amorphous InGaZnO₄ with a low mass density of 5.53 g cm⁻³, O atom (neighbours Ga at 1.87 Å (which has 4 O), Zn at 2.01 Å (4 O), In at 2.14 Å (5 O), In at 2.43 Å (5 O)), melt-quench model no. 4, without defects / HSE06 ΔSCF on r²SCAN geometries (remark: not checked against measurements; a learned potential made the glass) / ΔEB(O 1s) with respect to the pristine-film O average: 0.90 eV
zinc blende Si₀.₅Ge₀.₅ in F4̄3m, substitutional Se on the Si site (SeSi), atomically ordered alloy, global-minimum geometry for each charge state q / DD-r²SCAN (remark: not checked against measurements) / one third of the trace of the isotropic elastic dipole tensor, Tr(P)/3, in the 0 charge state (positive if the defect expands the lattice): 5.0 eV
monoclinic (P21/c) HfO2 with Y on 12.5% of the cation sites and compensating vacancies on 3.12% of the O sites, with the dopants filling adjacent cation planes in turn, normal to the polar phase's a axis, Hf₂₈Y₄O₆₂ periodic cell, no epitaxial constraint, relaxed lattice / DFT (LDA) (remark: not checked against measurements) / ΔE relative to the polar Pca2_1 phase: -26.4 meV per formula unit
model of the native oxide film on cobalt, wurtzite CoO(0001) with bridging OH at a surface density of 5.7 nm⁻², inhibitor layer of acetic acid (bound by AcOH + OH* → C2H3O2* + H2O), lateral cell area: 1.40 nm² / r²SCAN+rVV10 (remark: this method missed its lab check on layers' densities and losses) / ΔE_rxn per added molecule, 0 → 0.7 nm⁻²: -0.93 eV / ΔE_rxn per added molecule, 0.7 → 1.4 nm⁻²: -0.95 eV / ΔE_rxn per added molecule, 1.4 → 2.1 nm⁻²: -0.93 eV / ΔE_rxn per added molecule, 2.1 → 2.8 nm⁻²: -1.00 eV / ΔE_rxn per added molecule, 2.8 → 3.6 nm⁻²: -0.97 eV / ΔE_rxn per added molecule, 3.6 → 4.3 nm⁻²: -1.00 eV
HfO₂ on (001) Si with a nitrided SiO₂ IL, Si atom (bonded to 1 H at 1.47 Å and 3 Si at 2.27 to 2.31 Å; 1.0 Å into the Si from the Si/SiO2 interface at the channel's upper face) in a stack / DFT-HSE06 (remark: one small model of the interface) / IAO partial charge on Si in the ground state: 0.09 e
α-cristobalite SiO₂(101) with a single-silanol density of 4.9 × 10^14 cm⁻², etch step (*NH)2(*O)SiF + HCl(g) → (*NH)(*O)SiClF···*NH2 (HCl adding across the Si-N back bond; NH in place of two of the site's O neighbours), lateral cell area of 1.63 nm² / ωB97M-V//r²SCAN+rVV10 with a CCSD(T) cluster correction (remark: r2SCAN+rVV10 missed its lab check on barriers; the saddle covers only part of the step) / barrier height measured from the adsorbed state: 0.61 eV / energy of the transition state relative to the isolated reactants: 0.35 eV / Ea,rev: 0.25 eV
amorphous HfO₂ surface bearing 6.7 OH groups per nm², reaction O-H* + Hf(MeCp)2Me(OMe) → O-Hf(MeCp)2(OMe)* + CH4 (Hf(MeCp)2Me(OMe) = methoxo(methyl)bis(methylcyclopentadienyl)hafnium) at a full inhibitor layer of aniline (bound by aniline + OH* → C6H6N* + H2O; 4.2 per nm²), 1.19 nm² supercell, gas pressure 10 Pa / transition-state theory on r²SCAN+rVV10 (remark: not checked against measurements; a surface atom is drawn up, over an unknown barrier; from a constrained structure, not a true saddle; one patch of a glass that a learned potential made; the final products' energy is unknown; with estimated vibrations) / log₁₀ of the net reaction rate per surface site (s⁻¹) at 150 °C, side reactions ignored: -39.4 / log₁₀ of the net reaction rate per surface site (s⁻¹) at 250 °C, side reactions ignored: -32.8 / log₁₀ of the net reaction rate per surface site (s⁻¹) at 350 °C, side reactions ignored: -28.3
otherwise H-covered diamond(001)-2×1, reaction CH3* → CH2* + H* (decomposition of an adsorbed fragment; the group's H moves to a surface C atom that is bonded to its site) at the two atoms of one dimer (C-CH3 and bare C), 1.01 nm² slab cell / HSE06-D3(BJ)//r²SCAN+rVV10 (remark: r2SCAN+rVV10 missed its lab check on barriers) / ΔE‡: 1.62 eV / reverse reaction barrier: 1.88 eV
surface reaction SiBr₂Cl(ads) → SiBrCl(ads) + Br(ads) on C49-TiSi₂(021) with Si termination (lattice parameters a < c < b) / RPBE//rev-vdW-DF2 / barrier height from the adsorbed reactant to the transition state: 0.56 eV
the (311) twin boundary in rutile SnO2 / DFT-PBEsol (remark: from thin grains and few k-points, so it can be tenths of an eV off; the two grains' band edges are offset, which narrows the gap) / highest occupied eigenvalue relative to the bulk VBM: 0.14 eV / lowest unoccupied state energy referenced to the bulk conduction-band minimum: 0.00 eV
Ga-Zn-O in the amorphous phase (Ga:Zn at. ratio 1:2), Ga atom (neighbours O at 1.82, 1.86 and 1.99 Å; nearest metal Zn at 3.02 Å; 1.7 Å from the defect) with the most spin in its sphere at an O vacancy (charge +1; the missing O was bonded to 1 Ga and 2 Zn; nearest metals Ga at 1.7 Å, Zn at 2.0 Å, Zn at 2.3 Å, Ga at 3.2 Å and Ga at 3.5 Å) / DFT-r2SCAN (remark: a learned potential made the glass; this form is never the stable one in HSE06) / s contribution to the local spin moment in the PAW sphere: 0.093 electrons / p-projected spin density integrated over the atomic PAW sphere: 0.092 electrons / l = 2 spin population in the atom's PAW augmentation sphere: 0.006 electrons
substitutional H on one Si site 6.1 Å below the Si-terminated CoSi₂(111) surface, H sits at the side of the vacancy, whose formation is included / rev-vdW-DF2 / H height above the topmost atoms of the clean surface: -5.52 Å / deviation of the hydrogen atom from the regular lattice position: 1.08 Å / closest hydrogen–silicon contact distance: 1.72 Å / closest hydrogen–cobalt contact distance: 1.75 Å / q_Bader(H): -0.36 e / maximum relaxation distance of any host atom: 0.24 Å
H–I bond scission of HI* to H* + I* over the Ni/Si termination of NiSi(111) / optB88-vdW//rev-vdW-DF2 (remark: not checked against measurements) / reaction energy at infinite separation of the adsorbed species: -1.92 eV
amorphous oxide with a metal composition of In:Ga:Zn = 5:1:3, In atom (with a share of the trapped electrons; neighbours O at 2.07, 2.18, 2.29 and 2.46 Å; nearest metal In at 2.87 Å; 3.53 Å from the defect) at interstitial H (charge -1; as a hydroxyl; nearest metals Zn at 2.6 Å, In at 2.8 Å, In at 2.9 Å, In at 3.1 Å and In at 3.1 Å) / r²SCAN ΔSCF (remark: not checked against measurements; a learned potential made the glass; metals trap two of the electrons, and in HSE06 such forms are almost never as stable as charge +1; includes a lasting rearrangement of the glass; without the cell's charged background, about 0.2 eV higher per unit of positive charge) / ΔEB(In 3d) with respect to the pristine-film In average: -0.11 eV
ClF₃ on a TiN(111) slab whose next N layer is fully exchanged for O, coverage 1.08 per nm², reacted: split into FCl (unbound) and 2 × F (on Ti), 2 Cl-F bonds opened / vdW-DF2 (remark: not checked against measurements; an idealized termination; other products may be lower) / energy of reactive adsorption from the gas phase, negative for exothermic adsorption: -8.27 eV
dissociation of adsorbed CH₃CH into adsorbed CH₃C and H on the Al/Ni-terminated NiAl(110) surface / r²SCAN+rVV10//rev-vdW-DF2 (remark: the same calculation in rev-vdW-DF2 missed its lab check) / barrier height from the adsorbed reactant to the transition state: 0.32 eV